formula  symmetry  theory  computed absorption onset energy minus bandgap [eV]  optical absorption edge at 10 μm⁻¹ (direct transitions only) [eV]  optical absorption coefficient for vertical transitions at a wavelength of 589 nm [per μm]  limiting efficiency of a 0.5-micrometre-thick solar cell based on the direct absorption spectrum [%]
As2SeS2  P21/c  r2SCAN+rVV10 shifted to the HSE06 gap  0.62  2.84  0.087  11.1